First-principles data

compound, space group, system, theory, remark, result
single iron adatom on suspended monolayer SnS2 (1T polytype) without defects, -, -, r2SCAN+rVV10, not checked against measurements; assumes that the spin changes freely, through-plane migration barrier across the sheet from the landing site 2.15 eV
SiO2 (silica), #152, "cleavage fracture on (0001) planes, α-quartz form, split where the interplanar distance is 0.54 Å, O atoms topmost on each fracture face", r²SCAN, not checked against measurements, unrelaxed cleavage energy (total for both faces) 7.05 J/m²; peak tensile stress in unrelaxed cleavage 56.9 GPa; crack opening at the maximum of the traction–separation curve 0.5 Å; rigid decohesion energy per bond crossing the cleavage plane 4.60 eV
the gas-phase abstraction ZrCl4 + SiCl3 → ZrCl3 + SiCl4, -, -, CCSD(T)//ωB97X-D3(BJ), the same calculation in ωB97M-V missed its lab check on transition metals' reaction enthalpies, Δ_rH(298 K) 19.0 kJ mol⁻¹
amorphous InGaZnO4 of low density (5.53 g/cm³), -, "O atom (bonded to 1 In, 1 Ga and 1 Zn; 3.92 Å from the defect) at interstitial H (charge -1; as H on metal; nearest metals Ga at 1.6 Å, Zn at 2.0 Å, Ga at 2.6 Å, Zn at 3.1 Å and In at 3.2 Å)", r²SCAN, "not checked against measurements; a learned potential made the glass; usually not the lowest form at this charge; without the cell's charged background, about 0.2 eV higher per unit of positive charge; with the core hole its sign may differ", initial-state contribution to the O 1s binding energy shift from the average over O atoms in the defect-free film -0.20 eV; initial-state O 1s core-level binding energy shift relative to the same atom in the defect-free structure -0.08 eV